{"formula": "Al1 Ga1 In4 Sc6", "sg": "I4/mmm, no. 139", "xc": "DFT-PBEsol", "bulk modulus B [GPa]": 76}
{"formula": "CdI2-type silicon(IV) sulfide", "sg": "P-3m1, no. 164", "case": "under uniaxial strain of +1% in the [11-20] direction, other dimensions fixed", "xc": "rVV10", "theoretical Eg [eV]": 1.2}
{"formula": "Mg3ZrIr4", "sg": "Im-3m", "xc": "PET-OMat-S (machine-learned potential)", "E_f [eV/atom]": -0.5}
{"formula": "Hf1 Pt1 S6 Zr1", "sg": "Cm, no. 8", "case": "cell parameters taken from HfZrPtSe6", "xc": "GW (G0W0 from HSE06)", "theoretical Eg [eV]": 2.5}